With r²SCAN+rVV10, we obtain for OH-covered m-HfO$_2$(001) with 7.6 nm⁻² bridge-bonded OH, after one-for-one Br-for-OH exchange of 1.9 OH nm⁻² (simulation cell with a 1.05 nm² cross-section parallel to the surface) a mean Bader charge before modification of surface Hf bonded to 1 Br of the added atoms of 2.69 e, a Q$_{Bader}$ (mean, after modification) of surface Hf bonded to 1 added Br of 2.64 e, an initial mean bond distance to back-bonded O neighbors, intact bonds, for surface Hf that takes up 1 added Br of 2.086 angstrom and a mean interatomic distance along intact Hf–O back bonds in the modified surface, for surface Hf binding 1 added Br of 2.102 angstrom.